Cu(100) (clean surface), ordered monolayer of the thiol C11H24OS (R-SH → RS* + ½ H2, R = 11-hydroxyundecyl) by optB88-vdW on rev-vdW-DF2 geometries (remark: not checked against measurements; without the metal adatoms that real thiolates bind; a small difference, which magnifies errors) -> reaction energy ΔEr per molecule inserted into the monolayer (from 3.94 to 4.51 molecules/nm², negative if downhill) -2.4 eV, reaction energy ΔEr per molecule inserted into the monolayer (from 4.51 to 5.26 molecules/nm², negative if downhill) -2.9 eV